First-principles data

Calculations on a scandium dopant on an indium site (Sc$_{In}$) in InAl$_{3}$P$_{4}$ (P$\bar{4}$3m, no. 215) (atomically ordered alloy) with HSE06 yield an only stable charge state of 0.00 e.
Calculations on an N atom (in C2H6N; bonded to 2 C, and to 2 Ga of the surface) of reacted SiMe2(NMe2)2 (split into C4H12NSi (on Ga and O) and C2H6N (on Ga)) on clean (010) surface of β-Ga$_{2}$O$_{3}$ (surface concentration Γ = 0.73 nm⁻²) with r2SCAN on r2SCAN+rVV10 geometries (remark: the surface is metastable, as it has a lower form; other products may be lower) yield a ground-state partial charge on N from Bader analysis of -1.24 e, a Bader charge on N in the core-hole state, including the charge of the hole of -1.19 e and a screening electrons gained by the adsorbate with the core hole (Bader count, which overstates charge transfer) of 0.39.
Calculations on an ordered monolayer of the amine C18H39N (R-NH2 → RNH2*, R = octadecyl) on clean silver (111) surface (surface density 4.63 molecules per nm², 1 in each cell) with optB88-vdW on rev-vdW-DF2 geometries (remark: this kind of calculation missed its lab check; such changes were mostly too negative; noisy by about 0.05 eV) yield a coating-induced work function change of -2.45 eV.
Calculations on interstitial Zn in zinc-blende GaP (F-43m) (in the lowest form on its migration path) with r2SCAN (remark: a rival form or path lies close; not checked against measurements) yield a lowest eigenvalue of the elastic dipole tensor in charge state 0 (positive for lattice expansion) of 8.2 eV, a median of the three elastic dipole tensor eigenvalues for the defect with charge 0 (positive when the crystal tends to expand) of 8.2 eV and a maximum eigenvalue of the elastic dipole tensor P$_{ij}$ for q = 0 (positive = expansive) of 10.9 eV.